Computed values

DFT (r2SCAN) run on interstitial O solute at the asymmetric 52.2° Σ75 (3 -4 0)/(2 -11 10) boundary in fcc Ir, site ranked 68 of 132 from the most stable by a learned potential, 0.9 solute atoms per nm² finished: shortest O–Ir interatomic distance = 1.97 Å, Bader charge on the oxygen solute = -0.94 e, Voronoi polyhedron volume of the O impurity = 11.1 Å3